With optB88-vdW, we obtain for YRuGa5 (P4/mmm) a near-Fermi-level density of states (DOS, window half-width ≈ 0.4 eV) of 0.336 states/eV per atom.
Calculations on a neutral indium-on-titanium antisite defect in TiRuRhIn (F-43m) (calculated in a cell of 32 atoms) with DFT (PBEsol) yield a near-Fermi-level density of states (DOS, window half-width ≈ 0.4 eV) of 0.226 states/eV per atom.